With DFT (r2SCAN), we obtain for ZnSnPb2Se4 [Pm] a theoretical band gap Eg of 1.34 eV.